{"compound": "GdGaF6", "space_group": "R-3, rhombohedral", "method": "r2SCAN with spin–orbit coupling", "MCA constant [MJ/m³]": -0.0097, "E_MAE [meV per magnetic atom]": -0.0073}
{"compound": "Rh2VGe", "space_group": "Pmmn, orthorhombic", "method": "r2SCAN with spin–orbit coupling", "MCA constant [MJ/m³]": 0.23, "E_MAE [meV per magnetic atom]": 0.077}
{"compound": "Cm2PoS2", "space_group": "P-3m1, trigonal", "method": "r2SCAN with spin–orbit coupling", "MCA constant [MJ/m³]": 0.65, "E_MAE [meV per magnetic atom]": 0.29}
{"compound": "Cr2Ni9Ge", "space_group": "P4/mmm", "method": "r2SCAN with spin–orbit coupling", "MCA constant [MJ/m³]": 0.17, "E_MAE [meV per magnetic atom]": 0.069, "anisotropy field [T]": 0.85, "hardness parameter κ": 0.93, "theoretical limit of the magnetic energy product (BH)_max [kJ/m³]": 49}
{"compound": "Ni3In", "space_group": "Pmmn, orthorhombic", "method": "r2SCAN with spin–orbit coupling", "MCA constant [MJ/m³]": 0.26, "E_MAE [meV per magnetic atom]": 0.028}
{"compound": "MnPd14Ag", "space_group": "P4/mmm, tetragonal", "method": "r2SCAN with spin–orbit coupling", "MCA constant [MJ/m³]": -0.70, "E_MAE [meV per magnetic atom]": -1.1}
{"compound": "MnNiSb2", "space_group": "P-3m1", "method": "r2SCAN with spin–orbit coupling", "MCA constant [MJ/m³]": -0.065, "E_MAE [meV per magnetic atom]": -0.031}
{"compound": "Y2CrFe", "space_group": "R3m, rhombohedral", "method": "r2SCAN with spin–orbit coupling", "MCA constant [MJ/m³]": 0.18, "E_MAE [meV per magnetic atom]": 0.056}
{"compound": "Cr2NiIr", "space_group": "Pmm2, orthorhombic", "method": "r2SCAN with spin–orbit coupling", "MCA constant [MJ/m³]": 8.25, "E_MAE [meV per magnetic atom]": 1.3}
{"compound": "ThFe2Si2", "space_group": "I4/mmm, tetragonal", "method": "r2SCAN with spin–orbit coupling", "MCA constant [MJ/m³]": 0.27, "E_MAE [meV per magnetic atom]": 0.070}
{"compound": "K4Mn3Cl10", "space_group": "I4/mmm", "method": "r2SCAN with spin–orbit coupling", "MCA constant [MJ/m³]": 0.0011, "E_MAE [meV per magnetic atom]": 0.0010}
{"compound": "Zr2CoN", "space_group": "Cmcm, orthorhombic", "method": "r2SCAN with spin–orbit coupling", "MCA constant [MJ/m³]": 0.014, "E_MAE [meV per magnetic atom]": 0.0049}
{"compound": "Cs3MnH5", "space_group": "I4/mcm, tetragonal", "method": "r2SCAN with spin–orbit coupling", "MCA constant [MJ/m³]": 0.027, "E_MAE [meV per magnetic atom]": 0.037}
{"compound": "CrMnGaC", "space_group": "P63mc, hexagonal", "method": "r2SCAN with spin–orbit coupling", "MCA constant [MJ/m³]": -0.19, "E_MAE [meV per magnetic atom]": -0.027}
{"compound": "Y3NbCo8", "space_group": "R3m, rhombohedral", "method": "r2SCAN with spin–orbit coupling", "MCA constant [MJ/m³]": 0.079, "E_MAE [meV per magnetic atom]": 0.011, "anisotropy field [T]": 0.41, "hardness parameter κ": 0.64, "theoretical limit of the magnetic energy product (BH)_max [kJ/m³]": 48}
{"compound": "CoPt9Cu2", "space_group": "P4/mmm", "method": "r2SCAN with spin–orbit coupling", "MCA constant [MJ/m³]": 0.23, "E_MAE [meV per magnetic atom]": 0.24}